| compound | space group | case | method | remark | result |
|---|---|---|---|---|---|
| chd adsorbed on Ru(0001) precovered with 1.9 C6H6 per nm² | - | 1.59 nm² cell, chd: 1,3-cyclohexadiene | rev-vdW-DF2 | - | minimum bond length from adsorbed-species carbon to surface ruthenium 2.17 Å; longest C–C bond in the adsorbed species 1.53 Å |
| amorphous In-Ga-Zn oxide (In:Ga:Zn = 2:1:1) | - | H atom (of a hydroxyl; nearest O at 0.985 and 1.67 Å; its O has Ga at 1.94 Å (which has 5 O), In at 2.20 Å (6 O)) at interstitial H (charge -1; as a hydroxyl; nearest metals Ga at 2.5 Å, Ga at 2.6 Å, In at 2.7 Å, In at 2.7 Å and In at 2.8 Å) | HSE06 on r2SCAN geometries | such values missed their lab check, which had only other elements; a learned potential made the glass; metals trap two of the electrons, and in HSE06 such forms are almost never as stable as charge +1; includes a lasting rearrangement of the glass | nuclear quadrupole coupling constant C_Q of ²H 0.221 MHz; EFG asymmetry parameter η 0.04 |
| amorphous WO3 with 4.1 OH per nm² (a model of tungsten's native oxide) | - | HfCl4 adsorbed on a full inhibitor layer of (dimethylamino)trimethylsilane (bound by SiMe3(NMe2) + H* → SiC3H9* + C2H7N; 2.7 per nm²), less one molecule per cell,, 1.46 nm² cell | r2SCAN+rVV10 | not checked against measurements; one patch of a glass that a learned potential made | E_ads of the molecule (negative = bound) -1.15 eV |
| Ru interstitial in a-Ta39Al14N47 | - | relaxed from the largest voids, mean over sites | r²SCAN | a learned potential made the glass | Q_B(Ru) at the TS of the lowest-E_a hop -0.17 e; QTAIM atomic volume of Ru at the saddle point of the hop with the smallest migration barrier 17.8 Å3; magnetic moment on Ru at the transition state for the lowest-energy-barrier hop 0.0 Bohr magnetons; minimum Ru–neighbour separation at the saddle point of the most facile hop 2.15 Å |
| ligand-to-surface H transfer converting Ta(CH3CH(CH2)CH3)(CH3)3Cl* to Ta(CH3C(CH2)CH3)(CH3)3Cl* + H* on Al3Ta(110) (Al-terminated) | - | - | rev-vdW-DF2 | this method puts whole depositions too far uphill | energy change of the surface reaction, each species adsorbed on its own 0.76 eV |
| gas-phase reaction SiCl3OCH(CH2N(CH3)2)(CH3) → CH3N(CH2)CH3 + SiCl3OCHCH3 | - | - | a collision-limit estimate on PBE0-D3(BJ) with Lindemann falloff | not checked against measurements | upper-limit log10 k (k in s⁻¹) at 300 °C with 100 Pa of N2 as bath gas -7.4 |
| hydrogen–vacancy complex (one H in V_O) in low-density amorphous InGaZnO4 with ρ = 5.24 g/cm³ | - | 24 sampled sites that can trap electrons, Fermi level at the conduction band minimum | HSE | a learned potential made the glass; not checked against measurements | share of sites most stable in charge state +1 96 %; share of sites most stable in charge state -1 4 % |
| the reaction TiCp2* + H* → Ti(Cp)* + CpH* on Al-terminated Al3Ti(110) | - | - | r2SCAN+rVV10//rev-vdW-DF2 | this method puts whole depositions too far uphill; a bond is so stretched that an adsorbate may be little more than its pieces | energy change of the surface reaction, each species adsorbed on its own -0.44 eV |
| CoSi2 | #225 | [100](001) slip, between atomic planes 1.33 Å apart | RPBE on r2SCAN geometries | not checked against measurements | unstable stacking energy, atoms relaxed only perpendicular to the fault plane 1750 mJ/m² |
| an isolated pair of neutral H and Co atoms | - | lowest electronic state found, relative to the separate atoms | scalar-relativistic PBE0 | not checked against measurements | interaction potential at an internuclear distance of 0.05 Å 5398.7 eV; interaction potential at an internuclear distance of 0.07 Å 3412.7 eV; interaction potential at an internuclear distance of 0.1 Å 2018.2 eV; interaction potential at an internuclear distance of 0.125 Å 1422.9 eV; interaction potential at an internuclear distance of 0.15 Å 1054.1 eV; interaction potential at an internuclear distance of 0.2 Å 628.1 eV |
| amorphous Si3N4 with 4.3 NH2 and 4.3 NH per 100 Å² of surface | - | reaction B2H6 → B2H6* (in which its B-H bond parts), 1.16 nm² cell, gas at 10 Pa | transition-state theory on rev-vdW-DF2//r2SCAN+rVV10 | this method missed its lab check on sticking probabilities; its edge-sharing tetrahedra may be unusually reactive; one patch of a glass that a learned potential made; other bonds change too; the product can fall back, so it assumes a further step that takes 1 s; the slab has a lower form | log10 of the net turnover frequency in s⁻¹ at 150 °C, neglecting competing reactions -1.9; log10 of the net turnover frequency in s⁻¹ at 250 °C, neglecting competing reactions -3.8; log10 of the net turnover frequency in s⁻¹ at 350 °C, neglecting competing reactions -5.1; log10 of the net turnover frequency in s⁻¹ at 450 °C, neglecting competing reactions -6.1 |
| wurtzite Al0.67Sc0.33N containing 8.33 at.% lanthanum relative to total cations | - | (0001) film at -2% biaxial strain, one quasi-random Al28Sc16La4N48 cell, single domain | GGA-PBEsol | the same calculation in r2SCAN+rVV10 missed its lab check | d33,f along the film normal 9.23 pm/V |
| a-In–Ga–Zn–O with cation ratio In:Ga:Zn = 4:2:3 | - | Zn atom (bonded to 4 O and 1 H; to 5 O without the defect; 1.99 Å from the defect) at an O vacancy holding two H (charge 0; as two H on metals; the missing O was bonded to 3 In and 1 Zn; nearest metals Zn at 2.1 Å, In at 2.2 Å, In at 2.3 Å, In at 2.5 Å and Zn at 3.1 Å) | r²SCAN | not checked against measurements; a learned potential made the glass; with the core hole its sign may differ | ΔE_B(Zn 1s, initial state) with respect to the pristine-film Zn average -0.01 eV; initial-state Zn 1s core-level shift (CLS) from the same atom's binding energy in the pristine structure 0.52 eV |
| V_O with added N near the a-HfO2/a-In3GaZn2O8 interface | - | 6.4 Å into the amorphous In3GaZn2O8 from interface 1 | HISS | one site in one model; shallow levels aren't counted; includes a wider rearrangement of the stack | stable charge state at the VBM of amorphous In3GaZn2O8 3 e; stable charge state at the CBM of amorphous In3GaZn2O8 -1 e |
| a-In–Ga–Zn–O with cation ratio In:Ga:Zn = 3:1:2 | - | In atom (bonded to 6 O; 3.31 Å from the defect) at interstitial H (charge -1; as a hydroxyl; nearest metals Zn at 2.4 Å, Zn at 2.4 Å, Zn at 2.5 Å, In at 2.8 Å and In at 2.9 Å) | HSE06 on r2SCAN geometries | such values missed their lab check, which had only other elements; a learned potential made the glass; metals trap two of the electrons, and in HSE06 such forms are almost never as stable as charge +1 | C_Q(¹¹⁵In) 138 MHz |
| the aqueous conversion of [Bi(HO2)2(H2O)4]⁺ (roughly octahedral, singlet, ligand bound by 2 O, protonated at O ×2) to [Bi(HO2)2(H2O)5]⁺ (pentagonal bipyramidal, singlet, ligand bound by 2 O, protonated at O ×2) | - | balanced by liquid water; ligand, in any protonation state: peroxide | LC-ωPBE-D3(BJ)/SMD//B3LYP-D4 with no outer waters | not checked against measurements | ΔG° at 25 °C 18.4 kJ/mol |
| Sn substituting for one W atom at a depth of 3.1 Å in Si-terminated tetragonal WSi2(112) | - | - | RPBE on rescaled rev-vdW-DF2 geometries | the same calculation in rev-vdW-DF2 missed its lab check on pure metals; metastable, as a structure with a displaced host atom lies lower | substitution energy referenced to solid α-Sn and solid W 3.83 eV; seg. energy (ref. like site at depth 5.1 Å, negative favors this site) -0.71 eV |
| GeO2 in the rutile structure | - | stress-free, space group P42/mnm | r2SCAN+rVV10 | not checked against measurements | average bond length at the Ge sites 1.887 Å; effective CN of Ge atoms 6 |
| gas-phase reaction Mg(NEt2)2 → Mg(NEt2) + NEt2 | - | - | CCSD(T)//PBE0-D3(BJ) | not checked against measurements | BDE_298 306.4 kJ/mol |
| diamond cubic Si | - | nearest-neighbor In_{Si}–V_{Si} pair, charge -2, spin 1/2, about C2h symmetry, nucleus: Si with 4 Si at 2.35 to 2.37 Å, 2.35 Å from the atom with the most spin, mean of 4 alike | HSE | the isotropic part lacks core polarization | ²⁹Si isotropic hyperfine coupling constant 0.66 MHz; b(²⁹Si) (A∥ = a + 2b) -2.20 MHz |
| gaseous MoOCl(NEtMe) | - | name: chloro(ethylmethylamido)oxomolybdenum | ωB97M-V//ωB97X-D3(BJ) | - | Mo 4d character of the added electron's orbital in the geometry-optimised anion 72 %; Mo 5s character of the added electron's orbital in the geometry-optimised anion 22 %; √⟨r²⟩ of the excess-electron orbital at the anion's equilibrium structure 1.6 Å |
| MoSi2 | - | [001] step on the (110) surface, C11b structure, unreconstructed, one layer high, from the vicinal (310) surface with terraces 4.5 Å wide | LDA on rescaled PBEsol geometries | the same calculation in r2SCAN+rVV10 missed its lab check | ledge formation energy per edge repeat unit 1507 meV; step energy per unit length 193.4 meV/Å |
| aqueous oxidation of the Si-P bond of SiH2(OH)-PH2 (a cluster model of phosphorus-doped silicon) by peracetic acid | - | 3 further explicit waters, etchant at 1 mol/L, multistep oxidation | ωB97M-V/SMD//B3LYP-D4 | this method missed its lab check | free energy of the pre-reaction complex with respect to the isolated reactants at 25 °C 17.4 kJ/mol; Gibbs energy of the first transition state relative to the separated reactants (P-O forms and O-O breaks, 25 °C) 93.5 kJ/mol; Gibbs energy of the first intermediate relative to the separated reactants (with the bond whole after the oxidant has split, 25 °C) -284.4 kJ/mol; ΔG_TS2 relative to the free reactants (Si-O bond forming, T = 25 °C) -268.5 kJ/mol; Gibbs energy of the second intermediate relative to the separated reactants (adduct after the oxidant has split, 25 °C) -332.4 kJ/mol; Gibbs energy of the third intermediate relative to the separated reactants (with the bond whole after the oxidant has split, 25 °C) -300.2 kJ/mol |
| splitting of the Ge–Ge bond of the SiGe model cluster GeH(GeH3)(SiH3)-GeH3 on reaction with the F⁻ anion under aqueous conditions | - | 3 further explicit waters, etchant at 1 mol/L, direct path with no adduct | r2SCAN-D4/SMD//B3LYP-D4 | this method missed its lab check; ωB97M-V's barriers for Ge and SiGe are far above those from measured etch rates | largest free energy barrier at 25 °C measured from the reactants or any preceding minimum 153.7 kJ/mol; log10 of the pseudo-first-order Eyring rate constant per bond in s⁻¹ at 25 °C and 1 mol/L etchant -14.1 |